Simulation summary

- 4H-silicon carbide, phosphorus–fluorine complex (P_Si–F_C), 4H polytype, charge +1, spin 1/2, on the hexagonal site of Si and the quasi-cubic site of C, about C1 symmetry, nucleus: Si with 4 C at 1.88 to 1.91 Å, 3.09 Å from the atom with the most spin: r²SCAN on HSE06 geometries atomic spin population (Voronoi partitioning) 0.011 electrons
- β-silicon nitride, carbon in an interstitial position (C_i), charge +1, spin 1/2, about C1 symmetry, nucleus: Si with 3 N at 1.71 to 1.74 Å and 1 C at 1.82 Å, 1.82 Å from the atom with the most spin: PBEsol on HSE06 geometries atomic spin population (Voronoi partitioning) 0.014 electrons
- diamond cubic silicon, sulfur-vacancy complex (v_Si–S_Si), charge -1, spin 1/2, about Cs symmetry, nucleus: Si with 4 Si at 2.36 to 2.37 Å, 4.06 Å from the atom with the most spin, mean of 2 alike: PBEsol on HSE06 geometries (remark: not a gapped ground state in this method; sensitive to the k-mesh) atomic spin population (Voronoi partitioning) 0.010 electrons
- alpha-quartz SiO2 (P3221), Ga on Si's site, charge +1, spin 1, about C1 symmetry, nucleus: Si with 4 O at 1.58 to 1.69 Å, 1.69 Å from the atom with the most spin, the higher in isotropic coupling's size of 2 such: DD-PBE0 on HSE06 geometries (remark: HSE06, which gave the structure, may spread the hole too far) atomic spin population (Voronoi partitioning) -0.013 electrons